orthorhombic molybdenum hexafluoride (Pnma), uniaxial [001] strain of +0.75% by evGW0@r²SCAN -> calculated lowest direct band-gap energy E_dir 8.203 eV
HfZrSi4C6 (Cm), +2% biaxial strain in the (001) plane, other dimensions held by DFT-HSE06 -> calculated lowest direct band-gap energy E_dir 1.290 eV, directionally averaged hole effective mass (harmonic mean) 0.900 mₑ, mean in-plane stress (negative in compression) 8.695 GPa
thiourea (CH4N2S) (Pnma), at 4 GPa by r²SCAN+D4 -> calculated lowest direct band-gap energy E_dir 3.461 eV
orthorhombic Ag2GeTe3 (Cmc21), biaxially strained by -4.5% in the (100) plane by SCAN0 -> calculated lowest direct band-gap energy E_dir 1.502 eV
C7H3ClN2O2 (P-1), +1.6% uniaxial strain along [010] by HSE06+D3 -> calculated lowest direct band-gap energy E_dir 3.866 eV
monoclinic Pb8S5Se3 (Cm), Cm chemical order, 50% hetero-pairs by DFT-HSE06 -> calculated lowest direct band-gap energy E_dir 0.866 eV
C18H10Br2O2S2 (P21/c) by HSE06+D3(BJ) -> calculated lowest direct band-gap energy E_dir 1.917 eV, directionally averaged hole effective mass (harmonic mean) 4.501 mₑ
trigonal Br6SbSnTl (P312), ε_biax = -3.6% in the (0001) plane, all other strains zero by DD-r²SCANH -> calculated lowest direct band-gap energy E_dir 3.068 eV
InGa5P2Sb4 (P3m1), +1.5% biaxial strain in the (0001) plane by r²SCAN50 (remark: doubtful) -> calculated lowest direct band-gap energy E_dir 0.728 eV
trigonal Cl6In2Zr (P-31m), pressure: 1.5 GPa by TASK -> calculated lowest direct band-gap energy E_dir 2.473 eV
K2Ge2H4ICl (Pm) by DFT-HSE06 -> calculated lowest direct band-gap energy E_dir 3.365 eV, directionally averaged hole effective mass (harmonic mean) 1.734 mₑ
COSe (R3m) by DD-RSH-CAM -> calculated lowest direct band-gap energy E_dir 7.284 eV
monoclinic Hf2N2O (C2/m), biaxially strained by +2% in the (001) plane by HSE06@PBE -> calculated lowest direct band-gap energy E_dir 3.563 eV
monoclinic Al2As2Ga3N3 (C2) by AM05 -> calculated lowest direct band-gap energy E_dir 1.197 eV
monoclinic Be2P3SbSi2 (C2) by DFT-HSE06 -> calculated lowest direct band-gap energy E_dir 1.466 eV, directionally averaged hole effective mass (harmonic mean) 0.271 mₑ
monoclinic SbSe2 (C2/m), ε_biax = +3% in the (001) plane, all other strains zero by r²SCAN50 -> calculated lowest direct band-gap energy E_dir 3.434 eV
C10H12P2 (P-1) by HSE06+D3(BJ) -> calculated lowest direct band-gap energy E_dir 3.533 eV
monoclinic La2NaTe4Tl (P2/m) by mBJ -> calculated lowest direct band-gap energy E_dir 1.580 eV
tetragonal Cu2MgO2Se2Sr2 (I4/mmm), pressure: 8 GPa by DFT-r2SCAN -> calculated lowest direct band-gap energy E_dir 2.224 eV
rhombohedral IrLu3O6 (R-3) by B3PW91 -> calculated lowest direct band-gap energy E_dir 4.181 eV
rhombohedral Bi2CaO6Ti (R3), pressure: 4 GPa by AM05 -> calculated lowest direct band-gap energy E_dir 3.065 eV
C22H24S2 (P-1), at 1.5 GPa by GW (G₀W₀@r²SCAN) -> calculated lowest direct band-gap energy E_dir 4.335 eV
Li2SiO3 (Cmc21), +3.6% uniaxial strain along [010] by AM05 -> calculated lowest direct band-gap energy E_dir 5.376 eV
tetragonal BrCsIRb (P4/mmm) by GW (G₀W₀@PBE) -> calculated lowest direct band-gap energy E_dir 6.009 eV